Computed values

formula  system  theory  remark  expansion (+) or contraction (−) of the 1–2 cation layer spacing relative to bulk (numbering starts at the outermost layer, both faces averaged) [%]  expansion (+) or contraction (−) of the 2–3 cation layer spacing relative to bulk (numbering starts at the outermost layer, both faces averaged) [%]  expansion (+) or contraction (−) of the 3–4 cation layer spacing relative to bulk (numbering starts at the outermost layer, both faces averaged) [%]
a free-standing (010) film of 6 cation layers cut from antipolar orthorhombic (Pbca) ZrO2  indexed on a 10.1 × 5.3 × 5.1 Å cell, with 2 × (O replaced by NH) on each face per 51 Å² cell  r²SCAN+rVV10  not checked against measurements  -5.2  0.8  -0.2
freestanding HfO2 membrane with (100) faces and 6 cation layers, derived from the antipolar orthorhombic Pbca polymorph  orientation given for a 10.0 × 5.2 × 5.0 Å bulk cell, each surface carrying 1 adsorbed HF per 26 Å²  r²SCAN+rVV10  not checked against measurements  -0.2  0.1  -0.1